We ran DFT (LDA) on Li2HPS4 (P1) and found that its hole eff. mass (directional harmonic avg.) is 1.490 m_e.